Formula; Symmetry; Case; Method; Remark; Result
amorphous InGaZnO4 with 6.9 OH per nm²; -; "C atom (in CH4AlO; bonded to 3 H and Al) of the adsorbed product of the step O-AlMe2* + H2O → O-AlMe(OH)* + CH4 (earlier: AlMe3 monomer binds at O-H and loses Me as CH4), coverage 0.86 per nm²"; r2SCAN+rVV10; "one small patch, and a learned potential made the glass; the surface is metastable, as it has a lower form; the product may have lower forms"; "C-H bond distance 1.09 Å; C-Al bond distance 1.95 Å; height above the topmost non-hydrogen atom of the adsorbate-free surface 1.9 Å"
baddeleyite (zirconium oxide); -; (F(O)–Cl(O)) defect complex, minimum-energy configuration at every charge state; DD-r2SCAN; not checked against measurements; "lowest eigenvalue of the elastic dipole tensor in charge state +2, with the Fermi level at the VBM (positive for lattice expansion) -3.3 eV; intermediate principal component of the defect elastic dipole in charge state +2, Fermi energy at the valence-band maximum, positive for a defect that expands the host 6.2 eV; maximum eigenvalue of the elastic dipole tensor Pij for q = +2 and EF = E_VBM (positive = expansive) 21.6 eV"
(100) surface of Ag; -; -; r2SCAN+rVV10; -; Ag d-band center relative to EF, topmost layer -4.38 eV
aqueous cleavage of the Si-N bond of Si(NH2)2-NH in the ring Si(NH2)2NH(SiH2NH)2 (a cluster model of silicon nitride) by F⁻; -; 3 additional explicit H₂O, etchant at 1 mol L⁻¹, associative reaction path; ωB97M-V/SMD//B3LYP-D4; "this method missed its lab check; in ωB97M-V/SMD it lies below a neighboring minimum, so is no barrier from that side"; first transition-state free energy referenced to the reactants at infinite separation (silicon–fluorine bond formation, 25 °C) 49.6 kJ mol⁻¹
amorphous indium gallium oxide with an atomic In:Ga ratio of 3:1; -; O atom (bonded to 4 In at 2.11 to 2.28 Å), sample 4, generated by quenching, no defect introduced; DFT-r2SCAN; "such values missed their lab check; a learned potential made the glass"; "¹⁷O quadrupolar coupling constant C_Q -1.93 MHz; quadrupolar asymmetry 0.87"
NiCp adsorbed on Ni/Si-terminated NiSi(010) (axes b < a < c); -; -; RPBE//rev-vdW-DF2; the same calculation in rev-vdW-DF2 missed its lab check; formation energy, ΔE_form, using solid Ni, CH₄ gas and H₂ gas as references 5.57 eV
amorphous Ta2O5 with 4.7 OH per nm²; -; reaction O-H* + Ru(EtCp)(dmpd) → O-Ru(EtCp)* + Hdmpd (Ru(EtCp)(dmpd) = (2,4-dimethylpentadienyl)(ethylcyclopentadienyl)ruthenium), 1.27 nm² cell, gas at 10 Pa; transition-state theory on HSE06-D3(BJ)//r2SCAN+rVV10; "r2SCAN+rVV10 missed its lab check on sticking probabilities; a lower path may exist; one patch of a glass that a learned potential made; the product can fall back, so it assumes a further step that takes 1 s; the saddle may be that of another motion; the slab has a lower form; with estimated vibrations"; "log10 of the site-normalized net reaction rate in s⁻¹ at 150 °C, with competing channels neglected -7.1; log10 of the site-normalized net reaction rate in s⁻¹ at 250 °C, with competing channels neglected -3.1; log10 of the site-normalized net reaction rate in s⁻¹ at 350 °C, with competing channels neglected -1.4; log10 of the site-normalized net reaction rate in s⁻¹ at 450 °C, with competing channels neglected -0.5"
aqueous cleavage of the Si-Si bond of SiF-Si at a corner of a ten-atom cage cut from silicon and capped with H, as on a (111) face (a cluster model of silicon) by HF; -; 3 additional explicit H₂O, etchant at 1 mol L⁻¹, associative reaction path; ωB97M-V/SMD//B3LYP-D4; "this method missed its lab check; a lower path may exist"; "ΔG‡ at 25 °C (maximum rise in G from the reactants or any prior minimum) 100.1 kJ mol⁻¹; log10 of the per-bond transition state theory rate in s⁻¹ at 25 °C in 1 M etchant -4.7; decimal logarithm of the second-order Eyring rate coefficient per bond in dm³ mol⁻¹ s⁻¹ at 25 °C and infinite dilution -4.7"
the aqueous conversion of [Ni(H2P2O7)(H2O)5] (octahedral, triplet, ligand bound by 1 phosphoryl O, protonated at phosphoryl O ×2) to [Ni(H2P2O7)(H2O)4] (octahedral, triplet, ligand bound by 2 phosphoryl O, protonated at phosphoryl O ×2); -; "balanced by liquid water; ligand, in any protonation state: pyrophosphate"; ωB97M-V/SMD//B3LYP-D4 with 12 explicit outer waters and a learned potential's vibrations; "not checked against measurements; unsure by about 10 kJ/mol"; standard free energy change ΔG° at 25 °C 7.0 kJ mol⁻¹
*SiH₂Cl → *SiH₂ + *Cl over Mo(110); -; -; optB88-vdW//rev-vdW-DF2; not checked against measurements; ΔrE for separately adsorbed species -1.00 eV
tetragonal Ga₄Ti₂Zr; I4/mmm, No. 139; relaxed using the r2SCAN functional; LAK; -; "ballistic-limit conductance per cross-sectional area, current crossing the (001) plane 0.744 ×10¹⁵ S/m²; ballistic-limit conductance per cross-sectional area, current crossing the (100) plane 0.470 ×10¹⁵ S/m²; ballistic-limit conductance per cross-sectional area, current crossing the (110) plane 0.447 ×10¹⁵ S/m²; ballistic-limit conductance per cross-sectional area, current crossing the (101) plane 0.627 ×10¹⁵ S/m²; ballistic-limit conductance per cross-sectional area, current crossing the (111) plane 0.585 ×10¹⁵ S/m²"
perovskite polymorph of LaGaO₃; -; orthorhombic Pnma, pseudocubic axes a ≤ b ≤ c, single domain at 0 K, cell clamped at its zero-stress geometry; r2SCAN+rVV10 with PBEsol's Born charges and ε∞; -; "static relative permittivity along the a axis 24.7; static relative permittivity along the b axis 27.3; c-axis static dielectric constant 27.3"
gaseous GeF4(PMe3); -; name: tetrafluoro(trimethylphosphine)germanium; ωB97X-D3(BJ); -; max. bond angle F-Ge-P 180 °
reaction H2* + F* → HF* + H* on Si-terminated MnP-type RhSi(011) (axes b < a < c); -; -; RPBE//rev-vdW-DF2; not checked against measurements; ΔrE for separately adsorbed species 1.05 eV
the reaction C2H2* → 2 CH* on Ir(111) precovered with 23.3 B per nm²; -; 1.03 nm² cell; RPBE//rev-vdW-DF2; "the saddle has no imaginary mode on a rigid slab; the surface itself rearranges; the layer rearranges into a higher form than its reference, and a lower one may exist; the search may have missed a lower arrangement of the layer"; transition-state energy relative to the gas-phase reactant -1.87 eV
gas-phase dissociative electron attachment e⁻ + MgH(vinyl) → Mg(vinyl)⁻ + H; -; -; B2GP-PLYP-D3(BJ)//ωB97X-D3(BJ); not checked against measurements; reaction threshold energy from thermochemistry at 0 K 1.96 eV
bare (110) face of tungsten; -; "reaction [S]* + AlMe3 → Me* + [S]AlMe2* (AlMe3 = trimethylaluminium) at a full inhibitor layer of butanethiol (bound by BuSH → C4H9* + S* + ½ H2; 2.7 per nm²), cell footprint 1.48 nm², gas pressure set to 10 Pa"; transition-state theory on optB88-vdW//r2SCAN+rVV10; "not checked against measurements; with estimated vibrations"; log10(k/s⁻¹) from the adsorbed state at 250 °C 1.7
a-InGaZnO (In:Ga:Zn = 2:1:2); -; O atom (bonded to 2 In, 1 Ga and 1 Zn at 2.03 to 2.18 Å), sample 1, generated by quenching, no defect introduced; LAK on r2SCAN geometries; "such values missed their lab check; a learned potential made the glass"; ¹⁷O quadrupolar coupling constant C_Q -2.72 MHz
bare Ru(0001); -; "O atom (bonded to S, and to Ru of the surface; one of 2 alike) of intact adsorbed SO2, coverage 0.99 per nm²"; r2SCAN on r2SCAN+rVV10 geometries; -; "Bader charge on O in the ground state -1.15 e; q_Bader(O) with the core hole (hole charge included) -0.75 e; increase in the adsorbate's Bader electron population with the core hole (an overestimate of the charge transfer) 0.71"
low quartz (silicon dioxide); -; Te(O) defect, spin-polarized, total moment 2 μB at charge state +2 and 1 μB at charge state +1, not the lowest-energy structure but a metastable one at charge state +2; DD-r2SCAN; -; "mass-weighted structural difference ΔQ = (Σ mi ΔR_i²)^½ between charge states +2 and +1 9.48 amu^½ Å; ΔR_max between charge states +2 and +1 1.14 Å"
hydroxylated wurtzite ZnO(0001) with a bridging OH density of 5.6 × 10¹⁴ cm⁻²; -; adsorbed product of the step O-H* + Sn(NMe2)4 → O-Sn(NMe2)3* + HNMe2, adsorbate coverage of 0.92 per nm²; r2SCAN on r2SCAN+rVV10 geometries; "the slab has an unscreened polarization field; the product may have lower forms"; ΔE_vac (adsorbate-covered minus adsorbate-free surface) 1.10 eV
gaseous GaH(NH2)⁻; -; singlet, anion of: amidohydridogallium; ωB97X-D3(BJ); -; "center–ligand internuclear distance R(Ga–H) 1.721 Å; Ga–N interatomic distance 1.931 Å; H–Ga–N angle 94 °"
adsorption system of N₂H₄ on hydroxylated HfO₂(1̄11) (monoclinic phase), 2.3 terminal and 2.3 bridging OH nm^-2; -; coverage 0.76 × 10¹⁴ cm⁻², molecular state; rev-vdW-DF2//r2SCAN+rVV10; not checked against measurements; E_slab+ads − E_slab − E_ads,free -1.59 eV
adsorbed CH₂CHCHCH₂ on Si-terminated tetragonal MoSi₂(112); -; -; RPBE//rev-vdW-DF2; the same calculation in rev-vdW-DF2 missed its lab check on binding energies; "Gibbs free energy change on adsorption (harmonic) at 200 °C and 10 Pa -0.02 eV; Gibbs free energy change on adsorption (harmonic) at 300 °C and 10 Pa 0.26 eV; Gibbs free energy change on adsorption (harmonic) at 400 °C and 10 Pa 0.55 eV"
initially bare TiN(100) after substitution of 1.4 N per nm², each by 2 O; -; removal of one surface atom as TiO(g), 0.71 nm^2 surface supercell; RPBE//r2SCAN+rVV10; "not checked against measurements; a rebuilt layer, which a real surface needn't reach; an upper bound"; lowest removal energy found among the sites, with any ligands supplied by the surface 5.80 eV
the aqueous cleavage of the Ge-O bond of Ge(OH)F2-OGe(OH)3 (a cluster model of GeO2) by HF; -; 3 further explicit waters, etchant at 1 mol/L, associative path; r2SCAN-D4/SMD//B3LYP-D4; "this method missed its lab check; in ωB97M-V/SMD it lies below a neighboring minimum, so is no barrier from that side"; "relative Gibbs energy of TS1 (Ge-F bond forming and H transfer, 25 °C, separated reactants taken as zero) 8.0 kJ mol⁻¹; free energy of the H-transfer transition state TS3 relative to the isolated reactants at 25 °C -27.5 kJ mol⁻¹; Gibbs free energy change at 25 °C from the separated reactants to transition state 4 (H-transfer step) -20.0 kJ mol⁻¹"
an isolated pair of neutral Cl and Cu atoms; -; lowest electronic state found, spin-unrestricted; scalar-relativistic r2SCAN; -; "number of excess majority-spin electrons at a distance of 1.1 Å 0.00; number of excess majority-spin electrons at a distance of 1.2 Å 0.00; number of excess majority-spin electrons at a distance of 1.3 Å 0.00; number of excess majority-spin electrons at a distance of 1.4 Å 0.00; number of excess majority-spin electrons at a distance of 1.5 Å 0.00; number of excess majority-spin electrons at a distance of 1.6 Å 0.00"
the gas-phase dissociative ionization e⁻ + MgBr(NH2) → MgBr⁺ + NH2 + 2 e⁻; -; -; PBE0-D3(BJ)//ωB97X-D3(BJ); not checked against measurements; reaction threshold energy from thermochemistry at 0 K 11.03 eV
zinc-blende InP; F-43m; interstitial Pd; r2SCAN+rVV10 with HSE06 band edges; "a lower state may be missing; a further charge may be stable"; "maximum stable charge state, q_max 1 e; lowest charge state that is stable 0.00 e"
dissociative ionization of gaseous SnF₄(OH₂) into SnF₃(OH₂) + F⁺ + 2 e⁻ by electron impact; -; -; ωB97M-V//ωB97X-D3(BJ); not checked against measurements; reaction threshold energy from thermochemistry at 0 K 22.12 eV
a-InGaZnO (In:Ga:Zn = 4:2:3); -; "O vacancy (charge +1; the missing O was bonded to 2 In and 2 Zn; nearest metals In at 1.9 Å, Zn at 2.2 Å, In at 2.3 Å, Zn at 2.6 Å and In at 3.4 Å)"; LAK on r2SCAN geometries; "not checked against measurements; a learned potential made the glass; this form is never the stable one in HSE06"; "rms width of the whole ESR spectrum from In, Ga and H hyperfine coupling 279.3 mT; standard deviation of the full EPR spectrum due to In, Ga and H hyperfine splittings excluding the largest-contributing nucleus 109.5 mT; spin participation ratio (as a fraction of a cell of about 170 atoms) 0.054"
Ti(C₆H₆)₂ surface species on an Al₃Ti(110) slab with aluminum termination; -; -; rev-vdW-DF2; this method missed its lab check; "chemisorption or physisorption energy (negative if bound) -0.79 eV; formation energy, ΔE_form, using solid Ti, CH₄ gas and H₂ gas as references 11.81 eV"